Formula; Symmetry; Functional; Compression modulus [GPa]; measured
NiS (nickel(II) sulfide); #84; DFT-r2SCAN; 128; NiS (phase not stated): bulk modulus 156 GPa